According to r2SCAN, a Zn atom (with a share of the trapped electrons; neighbours O at 1.98, 2.07 and 2.09 Å; nearest metal Zn at 2.54 Å; 1.74 Å from the defect) at an O vacancy (charge 0; the missing O was bonded to 4 Zn; nearest metals Zn at 1.3 Å, Zn at 1.7 Å, Zn at 1.8 Å, Zn at 2.9 Å and Zn at 3.5 Å) in amorphous GaZnO_x (Ga/Zn = 1/5) (remark: not checked against measurements; a learned potential made the glass; with the core hole its sign may differ) has an initial-state Zn 1s core-level binding energy shift relative to the Zn average in the defect-free film of 0.48 eV and an initial-state contribution to the Zn 1s binding energy shift, referenced to the same atom with no defect present of 0.78 eV.
At the r2SCAN level, a Zn atom (bonded to 4 O; 2.48 Å from the defect) at interstitial H (charge +1; as a hydroxyl; nearest metals Zn at 2.3 Å, Zn at 2.5 Å, Zn at 2.5 Å, Zn at 2.6 Å and Ga at 2.8 Å) in amorphous In-Ga-Zn oxide (In:Ga:Zn = 2:1:3) (remark: not checked against measurements; a learned potential made the glass; without the cell's charged background, about 0.2 eV higher per unit of positive charge; with the core hole its sign may differ) shows an initial-state Zn 1s core-level binding energy shift relative to the Zn average in the defect-free film of -0.11 eV and an initial-state contribution to the Zn 1s binding energy shift, referenced to the same atom with no defect present of 0.25 eV.